Computed values

Within r2SCAN-D4//ωB97X-D3(BJ), the gas-phase ligand exchange Cu(P(CH3)3)Cp + AlH3 → CuH(P(CH3)3) + AlH2Cp (remark: not checked against measurements) is found to have a ΔH_rxn at 298 K of 36.4 kJ/mol.
Within scalar-relativistic r2SCAN, an isolated pair of neutral H and Mn atoms (lowest electronic state found, the interaction energy over the bare nuclei's repulsion) (remark: not checked against measurements) is found to have a screening function at r = 0.25 Å of 0.273, a screening function at r = 0.3 Å of 0.218, a screening function at r = 0.35 Å of 0.173, a screening function at r = 0.4 Å of 0.138, a screening function at r = 0.45 Å of 0.111 and a screening function at r = 0.5 Å of 0.0892.
Within r2SCAN on r2SCAN+rVV10 geometries, reacted SiMe3(NMe2) (split into C4H12NSi (on Ga and N) and CH3 (on Ga)) on bare GaN(10-10) (coverage 1.01 per nm²) (remark: other products may be lower) is found to have a ΔVL on adsorption with respect to the adsorbate-free substrate of -1.07 eV.
The reaction [C4H10O3Si]H* + MoCl5 → [C4H10O3Si]MoCl4* + HCl at a full inhibitor layer of butyltrihydroxysilane (bound by Si(nBu)(OH)3 → SiC4H11O3* + ½ H2; 5.6 per nm²) on bare TiN(100) slab (1.78 nm² supercell) was studied in r2SCAN+rVV10 (remark: not checked against measurements; from a constrained structure, not a true saddle), where its transition-state energy relative to the separated reactants equals 4.22 eV.
A surface Al atom (bonded to 3 O, and to O of the adsorbate; 0.3 Å above the adsorbate-free surface's top heavy atom; one of 3 alike) beside intact adsorbed Ti(OiPr)4 on bare α-Al2O3 (0001) substrate (areal coverage of 0.73 per square nanometer) was studied in r2SCAN on r2SCAN+rVV10 geometries, where its ground-state q_Bader(Al) equals 2.47 e, its Bader charge of Al with the core hole (hole charge included) equals 2.96 e and its peak-to-peak variation of the initial-state aluminum 2p3/2 shift among like atoms equals 0.18 eV.
Tetrakis(dimethylamido)hafnium adsorbed on a full inhibitor layer of (dimethylamino)trimethylsilane (bound by SiMe3(NMe2) + H* → SiC3H9* + C2H7N; 2.0 per nm²), less one molecule per cell, on beta-Si3N4 (0001) with 6.0 OH and 6.0 NH groups per nm² (1.50 nm² supercell) was studied in transition-state theory on ωB97M-V//r2SCAN+rVV10 (remark: not checked against measurements; the slab has a lower form; with estimated vibrations), where its activation energy for molecular desorption from the Arrhenius equation at 250 °C equals 1.36 eV, its log10 of the rate coefficient for molecular desorption in s⁻¹ at 150 °C equals 3.7, its log10 of the rate coefficient for molecular desorption in s⁻¹ at 250 °C equals 6.8 and its log10 of the rate coefficient for molecular desorption in s⁻¹ at 350 °C equals 8.8.
Within r2SCAN + a Boltzmann size-effect model, LuNi2Ge2 [I4/mmm, tetragonal] (J ⟂ [010] within the (101) surface plane, single crystal, Fuchs-Sondheimer-type diffuse surfaces with p = 0) (remark: not checked against measurements; its bulk resistivity comes from a calculation that missed its lab check) is found to have a thin-film resistivity at 295 K and 5 nm thickness of 26.6 μΩ-cm, a thin-film resistivity at 295 K and 10 nm thickness of 22.0 μΩ-cm and a thin-film resistivity at 295 K and 20 nm thickness of 19.8 μΩ-cm.
Within HSE06-D3(BJ)//r2SCAN+rVV10, HfCl4 adsorbed on a full inhibitor layer of aniline (bound by aniline + OH* → C6H6N* + H2O; 2.7 per nm²) on amorphous MoO3 with 4.1 OH/nm² (model of the native oxide on Mo) (1.46 nm² supercell) (remark: not checked against measurements; one patch of a glass that a learned potential made) is found to have an adsorption energy for molecular (undissociated) adsorption, negative if favourable of -1.37 eV.
the gas-phase dissociative ionization e⁻ + InCl2(SMe) → InCl(SMe) + Cl⁺ + 2 e⁻ was studied in B2GP-PLYP-D3(BJ)//ωB97X-D3(BJ) (remark: not checked against measurements), where its Eth (thermochemical, 0 K) equals 16.59 eV.
Within HSE, interstitial O near the interface of amorphous SiO2 on amorphous InGaZnO4 (1.1 Å into the amorphous InGaZnO4 from interface 2, bonded to 3 In at charge +2, bonded to 1 Ga + 2 Zn at charge -2) (remark: one site in one model; a metastable level; the glass itself may hold the carrier; the defect moves or rebonds away from this site; this method missed its lab check) is found to have a (0/-1) charge transition level above the a-InGaZnO4 VBM of 2.05 eV, an E_CBM(a-InGaZnO4) − ε(0/-1) of 0.57 eV, a (0/-1) charge transition level above the a-SiO2 VBM of 3.21 eV and an E_CBM(a-SiO2) − ε(0/-1) of 4.26 eV.
Within ωB97M-V//ωB97X-D3(BJ), the gas-phase ligand exchange InCl3 + AlH(CH3)2 → InHCl2 + Al(CH3)2Cl (remark: not checked against measurements) is found to have a ΔH_rxn at 298 K of -86.4 kJ/mol, a reaction free energy ΔG at 100 °C and 1 bar of -89.7 kJ/mol, a reaction free energy ΔG at 200 °C and 1 bar of -91.0 kJ/mol, a reaction free energy ΔG at 300 °C and 1 bar of -92.4 kJ/mol and a reaction free energy ΔG at 400 °C and 1 bar of -93.9 kJ/mol.
Within HSE06 (relaxed in HSE06), oxygen interstitial defect in a-In-Zn-O, In/Zn = 1/2 (at a site where it rests at charge 0 as a peroxide ion, with O bonded to Zn at 1.99 Å, In at 2.13 Å, Zn at 2.45 Å, and O bonded to Zn at 2.08 Å, In at 2.30 Å, In at 2.31 Å) (remark: a learned potential made the glass; not checked against measurements, and a related check on crystals missed; one site in one model) is found to have a (0/-) thermodynamic transition level below the conduction band edge of 0.03 eV and a (0/-) thermodynamic transition level above the valence band edge of 2.05 eV.
one tin atom incorporated on the tantalum sublattice of TaSi2 at 0.8 Å below the silicon-terminated (10-12) face (Sn moves off-site on relaxation) was studied in RPBE on rescaled rev-vdW-DF2 geometries (remark: the same calculation in rev-vdW-DF2 missed its lab check on pure metals; reference state: metastable, as a structure with a displaced host atom lies lower), where its E_segr from a like site at 4.2 Å depth to this site (negative if exothermic) equals -3.21 eV.
Within r²SCAN, cobalt disilicide [Fm-3m, cubic] (fluorite, sheared on the (001) plane in the [100] direction, all other stresses relaxed to zero) (remark: not checked against measurements; approximate; only a few wavevectors were tested) is found to have an ideal strength (true stress, limited by phonon instability) of 6.83 GPa and an engineering shear strain at the onset of instability of 8.7 %.
The ligand transfer F* + AlCl(CH3)2 → CH3* + AlFCl(CH3), which hands CH3 to the added Al atom (originally bonded to 5 F; already with 2 CH3 in place of as many F) on α-AlF3(01-12) with a single AlF3 ad-unit (1.92 nm² surface cell) was studied in r2SCAN+rVV10 (remark: not checked against measurements), where its binding energy of the reactant on the surface before reaction (negative if bound) equals -2.29 eV.
Argon replacing molybdenum at the pure edge (1/2)⟨111⟩ dislocation in molybdenum [Im-3m, cubic] (b = 1/2⟨111⟩, ξ ∥ ⟨112⟩, (110) glide plane, defect repeated periodically every 7.7 Å along the line) was studied in GGA-PBEsol, where its dNN(Ar) at the dislocation core equals 2.61 Å, its Löwdin charge on Ar at the dislocation core equals 0.34 e, its lowest-energy site to core center distance equals 1.6 Å and its excess Voronoi volume of the lowest-energy site, evaluated in the undecorated dislocation core equals 15.5 %.